DFT results

crystal; case; functional; remark; result
CCF2 adsorbed on Ir(100); -; optB88-vdW//rev-vdW-DF2; the same calculation in rev-vdW-DF2 missed its lab check; E_form (ref. CH4(g), HF(g), H2(g)) 2.92 eV
oxygen interstitial close to the amorphous Al2O3/amorphous In3GaZn2O8 interface; 2.8 Å into the amorphous In3GaZn2O8 from interface 1, bonded to 1 In + 1 O + 1 Zn at charge +2, bonded to 1 Al + 2 In + 1 Zn at charge -2, Fermi level at the VBM of amorphous In3GaZn2O8, against O2 molecules; HISS; "one site in one model; not converged with the cell's size; not checked against measurements"; "ΔE_f, charge state +2 -1.59 eV; ΔE_f, charge state 0 0.54 eV"